Calculated properties

| compound | symmetry | system | theory | remark | result |
|---|---|---|---|---|---|
| GaS | No. 12 | neutral vacant gallium site (site 1 of 3), 36 atoms per supercell | r2SCAN+D3(BJ) | - | average nearest-neighbor outward relaxation at the defect site 0.171 Å; largest displacement magnitude among host-lattice atoms 0.413 Å |
| Y$_{4}$ScAs$_{5}$ | No. 87 | titanium-on-scandium substitution, on 1 of 4 sublattice sites | PET-OMAD-S (machine-learned potential) | - | substitution energy 1.42 eV |
| Mg$_{3}$Cd$_{2}$Zn$_{3}$Se$_{8}$ | No. 6 | antimony-on-selenium substitution (site 7 of 8), on 1 of 16 sublattice sites | DFT (r2SCAN) | doubtful: the moment doesn't fit the electron count, so bands are partly filled on this k-mesh | total spin moment m$_{s}$ of the cell 0.778 μ_B; maximum local spin moment 0.277 μ_B |
| ordered HgSe$_{0.25}$S$_{0.75}$ | No. 6 | - | r2SCAN+D3(BJ) | - | m$_{h}$* (harmonic average over directions) 0.785 mₑ; Voigt–Reuss–Hill shear modulus 10.55 GPa; Young's modulus E in the Hill approximation 27.58 GPa; Poisson's ratio (Voigt–Reuss–Hill average) 0.308 |
| Ta$_{4}$In(100) slab | No. 12 | d$_{slab}$ = 20.3 Å | DFT (r2SCAN) | - | average nearest-neighbor distance 2.814 Å; slab thickness d between the centres of the outermost atoms 18.52 Å; minimum interatomic distance 2.726 Å |
| CaRh6Ge3Sb | P-6m2 | Si substituting for Ge, 1 in 9 | DFT (r2SCAN) | - | a-axis lattice constant 7.303 Å; unit cell dimension c 3.826 Å; average bond length at the dopant site (6 nearest neighbors) 2.463 Å; volume change per atom -0.498 % |
| MoCo3 | Pmmn | (100) surface, 8.0 Å film | WC | - | calculated band-gap energy 0.00 eV |
| IrCu(110) slab | No. 129 | d$_{slab}$ = 7.7 Å | hybrid DFT (HSE06) | - | calculated band-gap energy 0.00 eV |